DFT results

PET-OMat-S (machine-learned potential) gives TaWTi₂Si₄ (Pmm2) an incompressibility of 159 GPa. PBE predicts that MnFeCo₃Ni₃ (P4mm) has a net magnetization of 1.39 μB per atom. PBE predicts that MnCoC2O6 (R-3) has a largest local magnetic moment (spin contribution) of 4.475 Bohr magnetons. PBEsol gives MgAg₂SiS₄ (I4̄) ((001)-plane biaxial strain: +3%) a strain perpendicular to the (001) plane of -4.445 %. PBEsol predicts that Ba₂BiTaO₆ (P4/mmm) has a near-Fermi-level density of states (DOS, window half-width ≈ 0.2 eV) of 0.087 states/eV per atom. GLLB-SC predicts that Tl₃SbTe₃ (R3m) has a directional harmonic mean hole mass ⟨1/mh*⟩⁻¹ of 0.814 m₀. r2SCAN predicts that TiNbC (R3m) has a near-Fermi-level density of states (DOS, window half-width ≈ 0.2 eV) of 0.701 states/eV per atom and an average vF of 3.472 10⁵ m/s. PBE gives Al2BAs3 (P3m1) (on the lattice of Ga2BAs3) a mean nearest-neighbour distance of 2.287 Å and a ⟨dNN⟩ (Al site, 4-fold coordination) of 2.425 Å. PBE predicts that AlBN₂ (P4̄m2) has a volume per atom of 8.2 Å³/atom. PBE predicts that PbCuTiO₄ (I4mm) has a volume per atom of 13.0 Å³/atom. PBE gives WGeSi (P4mm) a near-Fermi-level density of states (DOS, window half-width ≈ 0.4 eV) of 0.190 states/eV per atom. PBEsol predicts that NbMoNi₄Al₂ (P4/mmm) ([001]–[100] shear strain: +1.5%) has a near-Fermi-level density of states (DOS, window half-width ≈ 0.2 eV) of 0.607 states/eV per atom, a ΔE vs. the undeformed cell of 0.921 meV/atom and a shear stress σs of 1.549 GPa.